r²SCAN+rVV10 predicts that a P2_1/c molybdenum dioxide (10-1)/Cmcm zirconium monosilicide (001) junction has a work of separation (WoS) of 2.53 J m⁻², a shortest interfacial contact distance of 1.96 angstrom and a work function difference (MoO2 minus ZrSi) of 1.18 eV.
r²SCAN+rVV10 gives a Fm-3m titanium nitride (100)/Fm-3m copper(110) junction, fit 2 a work of separation (WoS) of 1.73 J m⁻², a shortest interfacial contact distance of 2.09 angstrom and a work function difference (TiN minus Cu) of -1.68 eV.